First-principles data

compound & space group & case & functional & remark & result \\
\hline
tetragonal Al2Pt5Mg & I4/mmm & - & PET-OMat-S (machine-learned potential) & without LO-TO splitting & highest phonon wavenumber at q = 0 (without LO–TO splitting) 352 cm-1 \\
rhombohedral As2Ga2S3Te3 & R3m & biaxially strained by +1% in the (0001) plane, cell otherwise fixed & TM & doubtful: the average over energy may be far from the value at the Fermi level itself, and can even change the other way & D(E) averaged from about 0.2 eV below to about 0.2 eV above EF 0.121 states/eV per atom \\
Fe5Pt4Ni & Pmmm & +1.2% biaxial strain in the (001) plane & GGA-PBEsol & - & magnetic moment per atom 1.6 μ_B/atom \\
monoclinic Si2H7NS & Cc & - & rVV10 & - & electron effective mass m* 0.58 m_0 \\
orthorhombic Mn4TiTaB2 & Amm2 & - & GGA-PBEsol & - & atomic volume 11 Å^3/atom \\
BaZn2Si & P63/mmc & on the lattice of BaLi2Si & HSE & - & calculated band gap Eg 0.0 eV \\
orthorhombic PdPtFe3Mn & Pmm2 & - & HSE & - & magnetic moment per atom 2.3 μ_B/atom \\
triclinic C6Al2Cl10N2S4 & P-1 & 3 GPa & HSE06+D3 & - & calculated band gap Eg 1.6 eV \\